First-principles data

In5O2 (P-3m1) by r²SCAN → density of states at the Fermi level 0.32 per eV per atom
Se$_3$Ta (P2$_1$/m), spin-restricted by optB86b-vdW → density of states at the Fermi level 0.26 per eV per atom
Mo$_3$N$_4$Ti (Fmm2) by r²SCAN → density of states at the Fermi level 0.33 per eV per atom
Au$_2$Sn (P$\bar{3}$m1) by r2SCAN+rVV10 → density of states at the Fermi level 0.33 per eV per atom
Mo$_2$S$_4$Se$_2$Si (P$\bar{3}$m1) by optB86b-vdW → density of states at the Fermi level 0.06 per eV per atom
Co$_3$Ge$_2$Sn (P6/mmm) by r²SCAN → density of states at the Fermi level 0.319 per eV per atom